Simulation summary

formula  space group  system  method  remark  quadrupole coupling eQVzz/h of ¹⁴N [MHz]  net spin on the atom (in its Voronoi cell) [electrons]
wurtzite AlN  P63mc  Ca on Al's site next to Zn on Al's site, charge +1, spin 3/2, about Cs symmetry, nucleus: N with 3 Al at 1.90 to 1.95 Å and 1 Ca at 2.22 Å, with the most spin, mean of 2 alike  r2SCAN on HSE06 geometries  a state with opposed spins is lower; the ground state is unsure  4.55  0.673